{"compound": "orthorhombic intermetallic Sr2Sn2Bi", "space_group": "Cmmm", "system": "(110) slab, 8.7 Å thick film", "method": "r2SCAN", "mean distance to the nearest neighbour [Å]": 3.144, "distance between the film's outermost nuclei [Å]": 6.943, "shortest distance between two atoms [Å]": 2.800}
{"compound": "orthorhombic Tl3ClBr2", "space_group": "Immm", "system": "(100) slab, 11.5 Å thick film", "method": "PET-OMAD-S (machine-learned potential)", "surface energy [J/m2]": 0.19}